Calculated properties

* Li4UO5 (I4/m): HSE06 hybrid DFT calculated least direct gap 4.10 eV, calculated band gap with spin-orbit coupling 3.62 eV, calculated least direct gap with spin-orbit coupling 3.74 eV
* monoclinic rubidium holmium actinium telluride Rb3HoAc2Te6 (C2/m): HSE06 hybrid DFT (remark: 4f levels left out) calculated least direct gap 2.74 eV
* orthorhombic barium gallate (Cmc21): HSE06 hybrid DFT calculated least direct gap 4.93 eV, calculated band gap with spin-orbit coupling 4.92 eV
* monoclinic potassium uranium titanium sulfide K2UTiS6 (Cm): HSE06 hybrid DFT calculated least direct gap 1.04 eV, calculated band gap with spin-orbit coupling 0.79 eV, calculated least direct gap with spin-orbit coupling 0.91 eV